Simulation summary

Compound & Symmetry & Theory & Result \\
\hline
AlV$_{7}$Ti$_{4}$ & P-3m1, trigonal & r2SCAN meta-GGA & calculated density 5.11 g/cm3; ΔE vs. competing phases 16 meV per atom; E$_{coh}$ per atom 4.73 eV atom⁻¹; DOS at E$_{F}$ 0.37 per eV per atom \\
Na$_{2}$Rb$_{3}$SiP$_{3}$ & Ibam, orthorhombic & LAK & calculated density 2.86 g/cm3; ΔE vs. competing phases 16 meV per atom \\
Ti4B2N & P-3m1 & r2SCAN meta-GGA & calculated density 4.61 g/cm3; E$_{coh}$ per atom 6.17 eV atom⁻¹; DOS at E$_{F}$ 0.752 per eV per atom \\
InAu$_{2}$LaO$_{4}$ & P-1, triclinic & r2SCAN meta-GGA & calculated density 9.54 g/cm3; ΔE vs. competing phases 92 meV per atom; E$_{coh}$ per atom 4.82 eV atom⁻¹; DOS at E$_{F}$ 0.07 per eV per atom \\
Ga$_{2}$SrGeN$_{4}$ & Ama2, orthorhombic & r2SCAN meta-GGA & calculated density 5.40 g/cm3; ΔE vs. competing phases 125 meV per atom; E$_{coh}$ per atom 4.38 eV atom⁻¹ \\
Al$_{2}$AgFe & P4/nmm, tetragonal & r2SCAN meta-GGA & calculated density 6.55 g/cm3; ΔE vs. competing phases 14 meV per atom; E$_{coh}$ per atom 3.86 eV atom⁻¹; DOS at E$_{F}$ 0.20 per eV per atom \\
VTiLaO$_{6}$ & P-1, triclinic & r2SCAN meta-GGA & calculated density 4.52 g/cm3; ΔE vs. competing phases 39 meV per atom; E$_{coh}$ per atom 6.63 eV atom⁻¹ \\
perovskite TiLaO$_{3}$ & Pnma, orthorhombic & r2SCAN meta-GGA & calculated density 6.27 g/cm3; ΔE vs. competing phases -18 meV per atom; E$_{coh}$ per atom 6.95 eV atom⁻¹; DOS at E$_{F}$ 0.09 per eV per atom \\